Calculated properties

Compound & Symmetry & Functional & Nearest neighbours (Zr–As) [Å] & Nearest neighbours (Sc–As) [Å] \\
\hline
ScZr2As2 & P4/mbm & r²SCAN & 2.76 & 2.79 \\